First-principles data

* Rb4CdBr6 (R-3c), (10-11) surface, ending in half a plane of Cd over Br, from the bulk band edges: HSE06 electron affinity 3.0 eV
* Ba2MgSi2O7 (C2/c), (110) surface, ending in O over O and Si, from the bulk band edges: r2SCAN electron affinity 1.2 eV
* CaTaO2N (Pmc21, orthorhombic), (100) face, top layer O, then Ta, from the bulk band edges: r2SCAN electron affinity 3.6 eV
* Mg4MnO5 (C2/m), (201) surface, ending in half a plane of Mn over O, from the bulk band edges: r²SCAN+U electron affinity 0.3 eV
* Al(OH)2Br·2H2O (C2/c, monoclinic), (110) face, top layer H, then Br, from the bulk band edges: r²SCAN+rVV10 electron affinity 2.4 eV
* Sb2S3 (C2/m, monoclinic), (001) face, top layer S, then S and Sb, from the bulk band edges: HSE06 electron affinity 4.6 eV
* NaMnZr2F11 (C2/m), (100) surface, ending in half a plane of F over F, from the bulk band edges: HSE06 electron affinity 3.0 eV
* Ba2GeSb4S10 (P42/mbc), (001) surface, ending in 2 S over Ba2Ge, from the bulk band edges: HSE06 electron affinity 4.2 eV
* K4W2OCl10 (I4/mmm, tetragonal), (114) face, top layer 2 Cl (out of OCl4), then Cl, WCl2, 4 K, WCl2, Cl and OCl4, from the bulk band edges: r²SCAN+U+rVV10 electron affinity 4.5 eV
* tolovkite (IrSbS) (P213), (111) surface, ending in 3 Sb over S, from the bulk band edges: HSE06 electron affinity 3.4 eV
* RbBF4 (Pnma, orthorhombic), (100) face, top layer F (out of 3 F), then B, 2 F (out of 3 F) and F, from the bulk band edges: r2SCAN electron affinity 1.1 eV
* 3R beta-CuSCN, (11-20) face, top layer CuSCN, then CuSCN, from the bulk band edges: HSE06 electron affinity 2.1 eV
* Ag2In2Te3S (C2), (001) surface, ending in half a plane of Te over Ag, from the bulk band edges: HSE06 electron affinity 4.7 eV
* BaAl2O4 (P6322), (10-10) surface, ending in Ba2O2 over Al2O, from the bulk band edges: r2SCAN electron affinity 0.6 eV
* BaCa(O2)2 (P-1, triclinic), (001) face, top layer O, then Ba, from the bulk band edges: HSE06 electron affinity 0.9 eV
* Zn2SnSiP4 (I-4, tetragonal), (101) face, top layer Zn, then P, from the bulk band edges: HSE06 electron affinity 3.6 eV
* Y3Au3Sb4 (I-43d, cubic), (211) face, top layer Au, then Sb, from the bulk band edges: HSE06 electron affinity 4.3 eV
* FeN (F-43m), (331) surface, ending in Fe over N, from the bulk band edges: r2SCAN electron affinity 4.0 eV
* Na3LiP2O7 (C2221, orthorhombic), (110) face, top layer Na, then O (out of LiO), Li (out of LiO), O and NaPO, from the bulk band edges: HSE06 electron affinity -0.2 eV
* C14H10Li2O6 (P21/c, monoclinic), (001) face, top layer H, then H, H and O, from the bulk band edges: HSE06 electron affinity 3.2 eV
* Ba4In2Te2S5 (P4/mbm, tetragonal), (101) face, top layer Ba, then Te, from the bulk band edges: HSE06 electron affinity 1.6 eV
* Ag2MnTeO6 (R3), (0001) surface, ending in Ag over 3 O and Te, from the bulk band edges: HSE06 electron affinity 3.5 eV
* Mg2TaN3 (Cmc21), (100) surface, ending in Mg over N, from the bulk band edges: HSE06 electron affinity 1.3 eV
* ZnBeS2 (Pna21, orthorhombic), (110) face, top layer S, then Be, from the bulk band edges: HSE06 electron affinity 2.2 eV
* Ca3Fe4V6O24 (P-1), (001) surface, ending in FeO2 over V, from the bulk band edges: r²SCAN+U electron affinity 4.9 eV
* NaUO2(BO3) (Pbcm), (100) surface, ending in Na over O, from the bulk band edges: r2SCAN electron affinity 4.0 eV
* Al2SbAs (P-4m2), (001) surface, ending in half a plane of Al over Sb, from the bulk band edges: r²SCAN+rVV10 electron affinity 4.2 eV
* B1 MnO, (210) face, top layer MnO, then MnO, from the bulk band edges: r²SCAN+U electron affinity 2.3 eV
* Nd3Au3Bi4 (I-43d, cubic), (100) face, top layer 2 Bi, then Nd2Au2, from the bulk band edges: HSE06 (remark: 4f levels left out) electron affinity 3.8 eV
* Ba3MgNb2O9 (P-3m1), (10-10) surface, ending in half a plane of BaMgO over 2 O, from the bulk band edges: HSE06 electron affinity 1.3 eV
* KSrPO4 (Pnma, orthorhombic), (210) face, top layer O, then O, from the bulk band edges: HSE06 electron affinity 0.1 eV
* Ba3Si6O12N2 (P-3, trigonal), (0001) face, top layer a half-occupied layer of Ba, then Ba and 3 O, from the bulk band edges: HSE06 electron affinity -1.2 eV